Computed values

Task: estimate the r2SCAN+rVV10 result for 4-atom tungsten cluster on an unsupported MoS2 monolayer with one out of 16 upper-layer S atoms missing (unreacted adsorbed state) (remark: this method missed its lab check; rests on an intact structure that is metastable against reacting with the surface; the flat form isn't level).
Answer: energy of the heaped or upright form less the flat-lying form -0.69 eV

Q: What does HSE06 ΔSCF on r2SCAN+rVV10 geometries give for a surface Si atom (bonded to 4 O, and to O of the adsorbate; 1.5 Å below the adsorbate-free surface's top heavy atom) beside intact adsorbed Hf(OMe)4 on amorphous SiO2 with 4.1 OH groups/nm² (adsorption density 0.69 nm⁻²) (remark: its lab check passed, but had no case like this; one small patch, and a learned potential made the glass; the surface is metastable, as it has a lower form)?
A: The E_B(Si 2p3/2) (adsorbate-free surface E_vac = 0, calibrated to one experimental line) is 109.12 eV and the Si 2p3/2 BE shift from the substrate signal is 0.21 eV.

Q: What does ωB97M-V//ωB97X-D3(BJ) give for gas-phase fragmentation of the As(O)H2⁻ anion to H⁻ and neutral As(O)H (remark: not checked against measurements)?
A: The ΔE_diss(0 K) is 3.09 eV.

Task: estimate the r2SCAN+rVV10 result for the reaction OH* + imidazole → N2C3H3* + H2O on amorphous HfO2 with 6.7 OH/nm² (1.19 nm² surface unit cell) (remark: this method missed its lab check on barriers; one patch of a glass that a learned potential made).
Answer: surface reaction barrier starting from the adsorbed state 0.63 eV and ΔE_TS (vs. separated reactants) -0.89 eV

Q: What does optB88-vdW on rev-vdW-DF2 geometries give for an ordered monolayer of the carboxylic acid C12H24O2 (R-COOH → RCOO* + ½ H2, R = undecyl) on bare (110)-oriented molybdenum surface (areal density 4.09 nm⁻², 2-molecule supercell) (remark: not checked against measurements; a carboxylate has bent over, and binds through its carbon too)?
A: The energy change per molecule on reaction of the gas with the uncoated surface (negative if energy is released) is -3.55 eV.

Task: estimate the r2SCAN+rVV10 result for a surface Ru atom (bonded to 9 Ru, and to N of the adsorbate; 0.1 Å above the adsorbate-free surface's top heavy atom) beside reacted SiH2(NEt2)2 (split into C8H20N2Si (on Ru) and 2 × H (on Ru)) on bare Ru(0001) (coverage 0.63 per nm²) (remark: other products may be lower).
Answer: length of the shortest ruthenium–ruthenium bond 2.61 Å, largest bond length d(Ru–Ru) 2.76 Å and Ru–N bond length to the adsorbate 2.30 Å

Task: estimate the r2SCAN meta-GGA result for a Ga atom (bonded to 4 O; 3.88 Å from the defect) at an O vacancy holding one H (charge +1; as H on metal; the missing O was bonded to 2 In and 1 Ga; nearest metals Ga at 1.7 Å, In at 2.0 Å, In at 2.4 Å, Ga at 3.3 Å and Zn at 3.8 Å) in amorphous InGaZnO4 of low density (4.75 g/cm³) (remark: not checked against measurements; a learned potential made the glass; without the cell's charged background, about 0.2 eV higher per unit of positive charge; with the core hole its sign may differ).
Answer: initial-state chemical shift of the Ga 1s binding energy from its mean in the defect-free film 0.15 eV and Ga 1s binding energy shift in the initial-state approximation, relative to the same atom without the defect 0.12 eV

Task: estimate the PBE0-D3(BJ) on r2SCAN+rVV10 geometries result for one CO2 molecule in porous organosilicate glass (SiCOH) with two methyl groups to three Si (modelled as Si27C18O45H54) (at one cell's lowest site, centred 2.83 Å from the nearest atom of the undisturbed glass, closest contact O to H 2.72 Å) (remark: not checked against measurements; the glass is a bond-switching model).
Answer: ΔE_sol (free gas → dissolved state, negative if exothermic) -0.35 eV

Task: estimate the r2SCAN meta-GGA result for ZrO2:(Ca,Nb) in the polar Pca2₁ phase, on 3.12% and 6.25% of cation sites respectively (fully relaxed, one Zr29Nb2CaO64 special quasirandom structure (SQS), single-domain, x_1 along the long axis and x_3 along P, with P referenced to fluorite) (remark: not checked against measurements).
Answer: elastic stiffness coefficient c44 (Voigt notation) 83 GPa, elastic stiffness coefficient c55 (Voigt notation) 80 GPa and elastic stiffness coefficient c66 (Voigt notation) 117 GPa

Task: estimate the scalar-relativistic ωB97M-V result for a free pair of neutral helium and copper atoms (lowest potential curve found, separated-atom asymptote set to zero) (remark: not checked against measurements).
Answer: E_int at R = 2 Å 0.277 eV, E_int at R = 2.2 Å 0.180 eV, E_int at R = 2.4 Å 0.115 eV, E_int at R = 2.6 Å 0.071 eV and E_int at R = 2.8 Å 0.043 eV

Task: estimate the r2SCAN meta-GGA result for an H atom (of a hydroxyl; nearest O at 1.011 and 1.62 Å; its O has Ga at 2.13 Å (which has 5 O), In at 2.24 Å (5 O), In at 2.36 Å (6 O), In at 2.57 Å (6 O)) at interstitial H (charge -1; as a hydroxyl; nearest metals Ga at 2.5 Å, In at 2.6 Å, In at 2.8 Å, In at 2.9 Å and In at 3.0 Å) in amorphous In-Ga mixed oxide with a molar In-to-Ga ratio of 1:1 (remark: such values missed their lab check, which had only other elements; a learned potential made the glass; metals trap two of the electrons, and in HSE06 such forms are almost never as stable as charge +1; includes a lasting rearrangement of the glass).
Answer: electric quadrupole coupling constant C_Q of the ²H nucleus 0.170 MHz and EFG tensor asymmetry 0.07

Task: estimate the B3LYP-D4/C-PCM with no outer waters result for the aqueous [Ni(C2H3O3)(H2O)4]⁺ ion (octahedral, triplet, ligand bound by 1 alcohol OH and 1 carboxyl O, protonated at coordinated alcohol O; ligand, in any protonation state: glycolate).
Answer: Ni–O(carboxyl) bond length 2.017 Å, bond length from Ni to the ligand's alcohol OH 2.084 Å, shortest Ni–O(water) distance 2.086 Å and longest Ni–water bond distance 2.104 Å

Task: estimate the r2SCAN+rVV10 result for the reaction Si4H10(g) → Si2H5* + Si2H5* (dissociative adsorption) at the two atoms of one dimer (bare Si and bare Si) on Cl-terminated Si(001)-(2×1) except at the reaction site (surface cell area 2.36 nm²).
Answer: Si-Si distance at the transition state (a bond that the reaction forms, shorter of two) 2.67 Å, Si-Si distance at the transition state (a bond that the reaction forms, longer of two) 2.83 Å, d(Si–Si) at the TS (bond cleaved) 2.51 Å and minimum possible magnitude of the imaginary frequency at the saddle point 94 cm-1

Task: estimate the ωB97M-V//r2SCAN+rVV10 result for C2H2 adsorbed on hydroxylated α-Al2O3(0001), with 15.3 bridging OH per nm² (coverage 0.73 per nm², intact) (remark: not checked against measurements).
Answer: E_ads (negative for stable adsorption) -0.35 eV

Task: estimate the PBE0-D3(BJ)/SMD//B3LYP-D4 with 12 explicit outer waters result for the formation of [Hf(C6H5O7)(OH)3]²⁻ and 3 H2O from [Hf(OH)6]²⁻ and C6H8O7 in aqueous solution (ligand, in any protonation state: citrate) (remark: not checked against measurements, and ωB97M-V/SMD's mean absolute error on binding constants is 1.8 log units; a structure keeps a stray imaginary mode).
Answer: log K at 25 °C 21.3

Task: estimate the transition-state theory on rev-vdW-DF2//r2SCAN+rVV10 (no better than guessing on published processes) result for the initial uptake of Mo(CO)6 after the inhibitor ethanol (100 Pa; a layer with a one-molecule gap in each cell wherever it stays) on pair of bare Mo(110) and, as its reference, amorphous SiO2 with 4.1 OH/nm² (gas-phase precursor at a pressure of 10 Pa) (remark: this method missed its lab check on sticking probabilities; first steps on ideal surfaces, not a film's selectivity; one patch of a glass that a learned potential made; the slab has a lower form; this approach missed its lab check on selectivity; uptake on Mo(110) is rough).
Answer: orders of magnitude by which uptake on Mo(110) is faster than on SiO2 at 150 °C 11.6, orders of magnitude by which uptake on Mo(110) is faster than on SiO2 at 250 °C 10.3 and orders of magnitude by which uptake on Mo(110) is faster than on SiO2 at 350 °C 9.3

Q: What does HSE06 on r2SCAN geometries give for a Zn atom (neighbours O at 1.91, 1.94 and 2.08 Å; nearest metal Zn at 3.00 Å; 1.86 Å from the defect) at an O vacancy (charge +1; the missing O was bonded to 1 In, 1 Ga and 2 Zn; nearest metals Zn at 1.8 Å, Zn at 1.9 Å, Ga at 2.3 Å, In at 2.5 Å and Zn at 2.8 Å) in amorphous In-Ga-Zn oxide (In:Ga:Zn = 1:3:6) (remark: a learned potential made the glass; this form is never the stable one in HSE06)?
A: The s-orbital spin population in the atom's PAW sphere is 0.056 electrons, the n_p↑ − n_p↓ within the atomic PAW sphere is 0.050 electrons and the d contribution to the atomic spin moment inside the PAW sphere is 0.004 electrons.

Q: What does LC-ωPBE-D3(BJ)/SMD//B3LYP-D4 with no outer waters give for the aqueous conversion of [WO2(C2H3O2)2(OH)2]²⁻ (distorted octahedral, singlet, ligand bound by 2 carboxyl O) to [WO3(C2H3O2)2]²⁻ (octahedral, singlet, ligand bound by 3 carboxyl O) (balanced by liquid water; ligand, in any protonation state: acetate) (remark: not checked against measurements)?
A: The standard Gibbs energy change (ΔG°, 25 °C) is 2.1 kJ/mol.

Task: estimate the ωB97M-V//ωB97X-D3(BJ) result for the gas-phase dissociative electron attachment e⁻ + SnCl3(OEt) → SnCl2(OEt)⁻ + Cl (remark: not checked against measurements).
Answer: 0 K thermochemical threshold energy -0.22 eV

Task: estimate the ωB97M-V//PBE0-D3(BJ) result for the gas-phase reaction TaCl4I → TaCl3I + Cl.
Answer: bond-breaking enthalpy at 298 K 335.5 kJ/mol, Gibbs free energy of reaction at 298 K and 1 bar 291 kJ/mol, Gibbs free energy of reaction at 500 K and 1 bar 261 kJ/mol and Gibbs free energy of reaction at 700 K and 1 bar 231 kJ/mol

Task: estimate the r2SCAN+rVV10 result for ZrO2:(Y,Ta) in the polar Pca2₁ phase, on 3.12% and 3.12% of cation sites respectively (zero stress, single Zr30YTaO64 SQS, homogeneous polarization switching via the tetragonal phase) (remark: not checked against measurements).
Answer: ferroelectric switching barrier 39.0 meV per formula unit, ΔE(reversed − initial), same dopant site occupancy -1.9 meV per formula unit and P_sp (half the switching charge along c) 53.3 μC cm⁻²

Task: estimate the r2SCAN with HSE06 band edges result for C on B's site in Al7BN8 (Cm) (an ordered alloy) (remark: this method missed its lab check).
Answer: maximum stable charge state 1 e and lowest stable charge state -1 e

Q: What does rev-vdW-DF2 give for an adlayer of hfac on Cu(111) (1.41 nm² cell, hfac: hexafluoroacetylacetonate) (remark: lies above a mixture of thinner and denser layers in rev-vdW-DF2)?
A: The electron work function at a surface coverage of 1.4 nm⁻² is 5.00 eV and the adsorbate Bader charge, averaged over the adlayer, at 1.4 adsorbates/nm² is -0.82 e.

Q: What does HSE06 on r2SCAN geometries give for the intrinsic stacking fault (ISF) on (111) in aluminum antimonide (F-43m, #216) (ε_⊥ = −3% (tension positive), energies as enthalpies at the resulting constant normal stress, period 48 Å) (remark: not checked against measurements)?
A: The calculated bandgap of the fault-free crystal is 1.499 eV.